PBEsol run on MgHfZrAg in P4mm finished: orientationally averaged ρλ figure of merit = 18.00 10⁻¹⁶ Ω m², ρλ figure of merit for basal-plane transport = 18.76 10⁻¹⁶ Ω m², c-axis resistivity–mean free path product = 16.65 10⁻¹⁶ Ω m², ν (Hill average) = 0.290, polycrystalline P-wave velocity = 4.081 km/s, v_t (polycrystal) = 2.220 km/s
PBEsol run on AgNbMoAl in P4mm finished: orientationally averaged ρλ figure of merit = 11.39 10⁻¹⁶ Ω m², ρλ figure of merit for basal-plane transport = 9.240 10⁻¹⁶ Ω m², c-axis resistivity–mean free path product = 21.34 10⁻¹⁶ Ω m², ν (Hill average) = 0.340, polycrystalline P-wave velocity = 5.251 km/s, v_t (polycrystal) = 2.584 km/s
PBEsol run on Ca2Rh in I4/mmm finished: orientationally averaged ρλ figure of merit = 14.50 10⁻¹⁶ Ω m², ρλ figure of merit for basal-plane transport = 15.32 10⁻¹⁶ Ω m², c-axis resistivity–mean free path product = 13.08 10⁻¹⁶ Ω m², ν (Hill average) = 0.282, polycrystalline P-wave velocity = 3.747 km/s, v_t (polycrystal) = 2.063 km/s
PBEsol run on ZrIrGe in P-6m2 finished: orientationally averaged ρλ figure of merit = 10.41 10⁻¹⁶ Ω m², ρλ figure of merit for basal-plane transport = 17.29 10⁻¹⁶ Ω m², c-axis resistivity–mean free path product = 5.796 10⁻¹⁶ Ω m², ν (Hill average) = 0.299, polycrystalline P-wave velocity = 5.140 km/s, v_t (polycrystal) = 2.751 km/s
PBEsol run on LaPtNiAl in R3m finished: orientationally averaged ρλ figure of merit = 12.99 10⁻¹⁶ Ω m², ρλ figure of merit for basal-plane transport = 11.32 10⁻¹⁶ Ω m², c-axis resistivity–mean free path product = 18.44 10⁻¹⁶ Ω m², ν (Hill average) = 0.340, polycrystalline P-wave velocity = 3.989 km/s, v_t (polycrystal) = 1.963 km/s
PBEsol run on TiCu2Sb in P4/mmm finished: orientationally averaged ρλ figure of merit = 13.34 10⁻¹⁶ Ω m², ρλ figure of merit for basal-plane transport = 11.40 10⁻¹⁶ Ω m², c-axis resistivity–mean free path product = 20.27 10⁻¹⁶ Ω m², ν (Hill average) = 0.292, polycrystalline P-wave velocity = 5.183 km/s, v_t (polycrystal) = 2.809 km/s
PBEsol run on PdAuAg in I4mm finished: orientationally averaged ρλ figure of merit = 9.196 10⁻¹⁶ Ω m², ρλ figure of merit for basal-plane transport = 8.297 10⁻¹⁶ Ω m², c-axis resistivity–mean free path product = 11.74 10⁻¹⁶ Ω m², ν (Hill average) = 0.379, polycrystalline P-wave velocity = 3.942 km/s, v_t (polycrystal) = 1.738 km/s
PBEsol run on NbTi2 in Fd-3m finished: orientationally averaged ρλ figure of merit = 7.879 10⁻¹⁶ Ω m²
PBEsol run on WIr2In in P4/mmm finished: orientationally averaged ρλ figure of merit = 9.051 10⁻¹⁶ Ω m², ρλ figure of merit for basal-plane transport = 9.063 10⁻¹⁶ Ω m², c-axis resistivity–mean free path product = 9.028 10⁻¹⁶ Ω m², ν (Hill average) = 0.301, polycrystalline P-wave velocity = 4.752 km/s, v_t (polycrystal) = 2.536 km/s
PBEsol run on Zr2CuAl in I4/mmm finished: orientationally averaged ρλ figure of merit = 11.28 10⁻¹⁶ Ω m², ρλ figure of merit for basal-plane transport = 9.622 10⁻¹⁶ Ω m², c-axis resistivity–mean free path product = 17.21 10⁻¹⁶ Ω m², ν (Hill average) = 0.346, polycrystalline P-wave velocity = 5.113 km/s, v_t (polycrystal) = 2.479 km/s
PBEsol run on Ti2ZnGa in I4/mmm finished: orientationally averaged ρλ figure of merit = 10.26 10⁻¹⁶ Ω m², ρλ figure of merit for basal-plane transport = 8.243 10⁻¹⁶ Ω m², c-axis resistivity–mean free path product = 20.10 10⁻¹⁶ Ω m², ν (Hill average) = 0.299, polycrystalline P-wave velocity = 5.673 km/s, v_t (polycrystal) = 3.040 km/s
PBEsol run on MoCu2Ag in P4/mmm finished: orientationally averaged ρλ figure of merit = 9.159 10⁻¹⁶ Ω m², ρλ figure of merit for basal-plane transport = 7.310 10⁻¹⁶ Ω m², c-axis resistivity–mean free path product = 18.53 10⁻¹⁶ Ω m², ν (Hill average) = 0.349, polycrystalline P-wave velocity = 5.052 km/s, v_t (polycrystal) = 2.432 km/s